First-principles data

polar orthorhombic (Pca21) Hf$_{0.75}$Zr$_{0.25}$O$_{2}$ with Sr on 6.25% of the cation sites and compensating vacancies on 3.12% of the O sites, unstressed, one Hf$_{23}$Zr$_{7}$Sr$_{2}$O$_{62}$ SQS, uniform polarization inversion, SA-type oxygen displacement across the cation planes, Pbcm structure on the path / HSE06 on r2SCAN+rVV10 geometries / calculated band-gap energy (at the transition state): 5.00 eV
Sr and Ge co-doped wurtzite AlN (25% and 25% of cation sites, respectively), zero external stress, random alloy modelled by one Al$_{24}$Sr$_{12}$Ge$_{12}$N$_{48}$ SQS, no domain walls / DFT (r2SCAN) (remark: the same calculation in r2SCAN+rVV10 missed its lab check) / piezoelectric strain coefficient d$_{33}$: 3.8 pm/V / piezoelectric strain coefficient d$_{31}$: -1.9 pm/V / piezoelectric strain coefficient d$_{15}$: -3.2 pm/V / substrate-clamped piezoelectric response d33,f along c: 2.52 pm/V
initially bare Mo(110), then modified (added Cl: 4.8 per nm²), recoil ejection of Cl from the surface, kick along the outward normal to the Cl atom, which has 3 Cl-Mo bonds to the surface and lies 0.01 Å below the highest atom, 0.84 nm² cell at 0 K, one trajectory after a recoil of 4.749 eV / r2SCAN molecular dynamics / magnetic moment from the spin density inside the Cl's atomic spheres at a simulation time of 10.28 fs: 0.00 μ_B / magnetic moment from the spin density inside the Cl's atomic spheres at a simulation time of 22.4 fs: 0.00 μ_B / magnetic moment from the spin density inside the Cl's atomic spheres at a simulation time of 36.72 fs: 0.00 μ_B / magnetic moment from the spin density inside the Cl's atomic spheres at a simulation time of 50.86 fs: 0.00 μ_B / magnetic moment from the spin density inside the Cl's atomic spheres at a simulation time of 71.02 fs: 0.00 μ_B / magnetic moment from the spin density inside the Cl's atomic spheres at a simulation time of 94.45 fs: 0.33 μ_B
cobalt metal [No. 225], sulfur interstitial migration, spin-polarized, FM order / PBEsol on rescaled RPBE geometries (remark: not checked against measurements) / migration barrier for 3D diffusion without ZPE correction: 1.41 eV / E$_{m}$ for 3D diffusion (incl. RPBE ZPE): 1.39 eV
the reaction Ir(cod)(Cp)* → Ir(cyclo[CCHCHCHCH])(cod)* + H* on Ir(211) precovered with 7.7 CO per nm², 1.82 nm² cell, cod: 1,5-cyclooctadiene / RPBE//rev-vdW-DF2 (remark: the saddle has no imaginary mode on a rigid slab; the barrier may be too low, as DFT didn't follow the whole path; any barrier to entering the layer is left out) / transition-state energy relative to the gas-phase reactant: 1.86 eV
diamond cubic elemental silicon, chlorine–selenium complex (Cl$_\text{i}$–Se$_\text{Si}$), charge 0, spin 1/2, about Cs symmetry, nucleus: Cl with 1 Si at 2.06 Å, part of the defect, 3.03 Å from the atom with the most spin / DD-PBE0 on HSE06 geometries (remark: probably depends on the cell's size; sensitive to the k-mesh; rough, as it's sensitive to the k-mesh; the isotropic part lacks core polarization) / ³⁵Cl isotropic HFCC: 9.53 MHz / axial part b of the chlorine-35 hyperfine interaction (where A∥ = a + 2b): 1.14 MHz
interstitial O near the interface of amorphous SiO2 on amorphous InGaZnO4 (model 2), 4.0 Å into the amorphous InGaZnO4 from interface 2, bonded to 2 In + 1 Zn at charge +1, bonded to 2 In + 1 Zn at charge -2 / hybrid DFT (HSE06) (remark: one site in one model; a metastable level; the glass itself may hold the carrier; the defect moves or rebonds away from this site; not converged with the cell's size; its depth differs with its charge; this method missed its lab check) / (0/-1) charge transition level above the VBM of amorphous InGaZnO$_{4}$: 2.26 eV / E$_{CBM}$(a-InGaZnO$_{4}$) − ε(0/-1): 0.36 eV / (0/-1) charge transition level above the VBM of amorphous SiO$_{2}$: 3.00 eV / E$_{CBM}$(a-SiO$_{2}$) − ε(0/-1): 4.47 eV
non-crystalline In-Ga oxide of metal composition In:Ga = 1:2, O atom (bonded to 2 In and 1 Ga; 2.52 Å from the defect) at an O vacancy with two H 3.5 and 4.1 Å away (charge 0; as two H on metals; the missing O was bonded to 1 In and 2 Ga; the metals nearest to the vacant site are Ga at 2.0 Å, In at 2.0 Å, Ga at 2.3 Å, In at 3.0 Å and In at 3.5 Å) / DFT (r2SCAN) (remark: such values missed their lab check; a learned potential made the glass) / ¹⁷O NMR quadrupolar coupling parameter C_Q: 4.96 MHz / electric-field-gradient (EFG) asymmetry η: 0.32